compound; system; method; remark; result
O vacancy with added H near the Al2O3/GaN(0001) interface; 4.8 Å from the Ga-face GaN (0001) interface (interface 1) into the amorphous Al2O3; r²SCAN; "one site in one model; not checked against measurements"; "E_bind of H (isolated-atom reference, positive = stable against loss of the atom), same charge +1 with and without the atom 3.72 eV; E_bind of H (isolated-atom reference, positive = stable against loss of the atom), same charge 0 with and without the atom 1.54 eV; H binding energy Eb (free-atom reference, positive if bound, EF at the GaN CBM) 2.49 eV"
an N dangling bond (backed by three Ga) with added H near the interface of HfO2 on GaN(0001); 1.3 Å into the GaN from interface 2, the N face, (000-1), of GaN against HfO2; r²SCAN; "one site in one model; a lower structure may be missing; not checked against measurements"; "E_bind of H (isolated-atom reference, positive = stable against loss of the atom), same charge 0 with and without the atom 4.56 eV; BE w.r.t. free H atom (positive = bound, midgap EF in GaN) 4.36 eV; H binding energy Eb (free-atom reference, positive if bound, EF at the GaN CBM) 3.18 eV"
H-decorated O vacancy near the interface of amorphous HfO2 on amorphous SiO2; 2.0 angstroms inside the HfO2 (amorphous) from interface 1; HISS; "one site in one model; includes a wider rearrangement of the stack; not checked against measurements"; "E_bind of H (isolated-atom reference, positive = stable against loss of the atom), same charge -1 with and without the atom 2.78 eV; E_bind of H (isolated-atom reference, positive = stable against loss of the atom), same charge -2 with and without the atom 2.58 eV; E_bind of H (isolated-atom reference, positive = stable against loss of the atom), EF at the amorphous HfO2 CBM 3.31 eV"
C on Si's site with added H near the interface of Si4O5N2 on Si(001); 3.5 Å into the Si from interface 1; r²SCAN; "one site in one model; not checked against measurements"; "E_bind of H (isolated-atom reference, positive = stable against loss of the atom), same charge 0 with and without the atom 2.30 eV; binding energy relative to an isolated H atom with the Fermi level at the Si valence band maximum (positive = bound) 2.30 eV; H detachment energy to a free atom (electron chemical potential at Si midgap, positive if bound) 2.30 eV; E_bind (isolated H atom reference, EF = E_CBM(Si), > 0 if bound) 2.30 eV"
H-decorated O vacancy near the interface of amorphous Al2O3 on amorphous SiO2; 2.6 angstroms inside the Al2O3 (amorphous) from interface 1; r²SCAN; "one site in one model; includes a wider rearrangement of the stack; a lower structure may be missing; not checked against measurements"; hydrogen binding energy (positive when bound, relative to the free atom) for a midgap Fermi level in amorphous Al2O3 2.54 eV
N dangling bond + H, backed by two Si, near the interface of Si3N4 on polar GaN faces; 5.3 Å from the Ga-face GaN (0001) interface (interface 1) into the amorphous Si3N4; HISS; "one site in one model; a lower structure may be missing; a form with H as a separate proton is probably lower; not checked against measurements"; "E_bind of H (isolated-atom reference, positive = stable against loss of the atom), same charge 0 with and without the atom 4.49 eV; H binding energy Eb (free-atom reference, EF at the GaN VBM, positive = bound) 2.32 eV"
Ga-site Fe with added H close to the a-SiO2/a-InGaZnO4 interface; 2.6 angstroms inside the InGaZnO4 (amorphous) from interface 1; r²SCAN; "one site in one model; includes a wider rearrangement of the stack; not checked against measurements"; "E_bind of H (isolated-atom reference, positive = stable against loss of the atom), same charge +2 with and without the atom 4.50 eV; binding energy of H relative to a free H atom (positive if bound), Fermi level at the VBM of amorphous InGaZnO4 4.71 eV"
N on O's site with added H near the interface of amorphous Al2O3 on amorphous In3GaZn2O8; 2.4 Å into the amorphous In3GaZn2O8 from interface 1; HISS; "one site in one model; includes a wider rearrangement of the stack; the passivant doesn't stay bonded at the defect; not checked against measurements"; E_bind of H (isolated-atom reference, positive = stable against loss of the atom), same charge +1 with and without the atom 4.06 eV